rev-vdW-DF2 run on reaction Ni(EtCp)2* → Ni(EtCp)* + (EtCp)* on Al/Ni-terminated NiAl(110) precovered with 12.2 Al per nm², 1.64 nm² cell (remark: DFT didn't follow the whole path) finished: breaking Ni-C bond distance at the TS = 2.09 Å, rigid-slab imaginary frequency at the first-order saddle point, given as a positive number = 80 1/cm, net Bader charge on the adsorbate in the activated complex = -1.02 e, zero-point energy correction to the forward activation energy = -0.07 eV